Calculated properties

DFT (r2SCAN) gives an In atom (bonded to 5 O at 2.11 to 2.22 Å) in amorphous InGaZnO₄ with a low mass density of 5.24 g cm⁻³ (defect-free, quenched sample 1) (remark: such values missed their lab check, which had only other elements; a learned potential made the glass) a C_Q(¹¹⁵In) of 207 MHz and an asymmetry parameter of the nuclear quadrupole interaction of 0.22.